crystal & case & functional & remark & result \\
\hline
reaction N2H4* → 2 NH2* on Ru(10-15) precovered with 1.2 dmbd per nm² & 1.69 nm² cell, dmbd: 2,3-dimethylbutadiene & harmonic transition-state theory on optB88-vdW//rev-vdW-DF2 & the same calculation in rev-vdW-DF2 missed its lab check on clean surfaces' barriers; any barrier to entering the layer is left out & log10 of the reaction probability per collision from the gas (300 °C, if the layer doesn't block it) 0.0 \\
short-circuited TiN(111)/Hf₀.₅Zr₀.₅O₂(001)/TiN(111) capacitor with a polar Pca2_1 film and Ti-terminated electrodes & 8 cation planes thick, ordered alloy, rock-salt TiN strained to fit the film, abrupt single-domain model, polarization counted from cubic fluorite, with Ti in place of all the outermost cations at its top interface, at the bottom electrode & r²SCAN+rVV10 & this method missed its lab check; sensitive to spin; electrons in the film probably pin an interface's barrier; includes any change in the interface's bonding & change in the electron barrier on polarization switching (pointing away from the electrode minus toward it) 0.48 eV \\